First-principles data

formula  symmetry  theory  remark  K<sub>0</sub> [GPa]
orthorhombic TaMo<sub>2</sub>Si<sub>6</sub>  C222, #21  DFT-PBEsol  -  212
rhombohedral CrMo<sub>4</sub>  R-3m, #166  PET-OMat-S (machine-learned potential)  -  240
In2B2P3Sb  R3m  DFT-PBEsol  -  83
orthorhombic Ca<sub>2</sub>ZnPAs  Cmc2<sub>1</sub>, #36  MACE-MPA-0 (machine-learned potential)  -  52
orthorhombic Hf<sub>3</sub>NbPd<sub>8</sub>  Immm, #71  PET-MAD-S 1.6 (machine-learned potential)  -  165
rhombohedral HgZrF<sub>6</sub>  R-3, #148  DFT-r2SCAN  doubtful: it relaxed to a cell whose proportions differ from the given one's by over 8%  10
tetragonal ZrIr<sub>2</sub>Pd  P4/mmm, #123  DFT-PBEsol  -  262
tetragonal Ba<sub>2</sub>Zn  I4/mcm, #140  PET-MAD-S 1.6 (machine-learned potential)  -  16
rhombohedral Zn<sub>3</sub>In<sub>2</sub>Te<sub>2</sub>  R-3m, #166  SevenNet-0 (machine-learned potential)  doubtful: it relaxed to a cell whose proportions differ from the given one's by over 8%  28
orthorhombic SnSi<sub>4</sub>C  Imm2, #44  DFT-PBEsol  -  93
orthorhombic MgCd<sub>2</sub>Zn<sub>2</sub>O<sub>5</sub>  Imm2, #44  DFT-PBEsol  -  122
tetragonal Ni<sub>6</sub>Ga<sub>4</sub>AlSi  I4/mmm, #139  DFT-PBEsol  -  181
orthorhombic In<sub>3</sub>BP<sub>3</sub>Sb  Amm2, #38  DFT-HSE06  -  72
Zr3RhAl3Sn2  P-62m  PET-OMat-S (machine-learned potential)  -  104
tetragonal ordered CaS<sub>0.8</sub>Se<sub>0.2</sub>  I4/mmm, #139  DFT-PBEsol  -  59
monoclinic CuBTeSe  Cc, #9  DFT-PBEsol  -  89